Calculated properties

formula, symmetry, method, result
Sr2MgSbO6, Fm-3m, DFT-r2SCAN, wavelength (dip in reflectance) 630 nm; reflectance (dip in reflectance) 1 %
UOs₂, "P6₃/mmc, #194", DFT-r2SCAN, mean Bader basin volume (U) 18.2 Å³; mean Bader basin volume (Os) 17.4 Å³
Ti₂NbCu₂Zn₅, "P4/mbm, #127", DFT-r2SCAN, quadrupole coupling size (Nb) 21.0 MHz; highest NQR line (Nb) 3.49 MHz; field gradient Vzz (Cu) -3.61 ×10²¹ V/m²; field gradient's asymmetry (Cu) 0.83; quadrupole coupling size (Cu) 19.2 MHz; highest NQR line (Cu) 10.7 MHz
SrIn2P2, P21/m, r2SCAN+rVV10 shifted to the HSE06 gap, theoretical onset above band gap 0.62 eV; onset of direct absorption at 10 per μm 2.28 eV; direct absorption at 589 nm 7.3 per μm; efficiency of an ideal solar cell 0.5 μm thick by direct absorption 19.2 %
CsLi2AcSb2, P-3m1, r2SCAN+rVV10, electron density of states mass 1.4 m_e; effective density of conduction states at 300 K 4.1e+19 per cm³; distance to the next conduction band 0.67 eV; hole mass 0.48 m_e; hole density of states mass 1.0 m_e; effective density of valence states at 300 K 2.5e+19 per cm³
Sc2GaS, Cmcm, DFT-r2SCAN, formation energy -1.4 eV per atom
Sr₂RuRhGe₂, "P4̄m2, #115", DFT-r2SCAN, absorption of a small sphere in water (400 to 700 nm) 19 μm²/μm³; absorption of a small sphere in water (700 to 1350 nm) 6.3 μm²/μm³
Zn₃P₂S₈, "P4̄n2, #118", r2SCAN shifted to the HSE06 gap, refractive index at 589 nm (across c) 2.41; refractive index at 589 nm (along c) 2.37